Calculated properties

r2SCAN+rVV10 run on Pca2_1 ZrO2 (010) slab in vacuum (6 cation layers), P ∥ c, 1 H2O(ads) per face, 27 Å² cell (remark: not checked against measurements) finished: total energy referenced to the bulk monoclinic (P21/c) crystal and isolated H2O molecules at T = 0 K = 296.0 meV per cation, E(parent bulk) − E(monoclinic P21/c bulk) = 34.8 meV per cation
PBEsol on r2SCAN+rVV10 geometries run on free-standing (100) slab of tetragonal (P42/nmc) HfO2 with 8 cation layers, hkl in the 3.6 × 3.6 × 5.2 Å cell setting, 4 H2O/37 Å² adsorbed on each face (remark: not checked against measurements; it may have no barrier to the lower form; only metastable) finished: total energy referenced to the bulk monoclinic (P21/c) crystal and isolated H2O molecules at T = 0 K = -37.3 meV per cation
r2SCAN on r2SCAN+rVV10 geometries run on free-standing (110) slab of tetragonal (P42/nmc) Hf0.5Zr0.5O2 with 6 cation layers, indices based on a 3.6 × 3.6 × 5.2 Å unit cell, layered Hf/Zr ordering, 2 adsorbed H2O per face, 26 Å² surface cell (remark: not checked against measurements; it may have no barrier to the lower form; only metastable) finished: total energy referenced to the bulk monoclinic (P21/c) crystal and isolated H2O molecules at T = 0 K = 40.1 meV per cation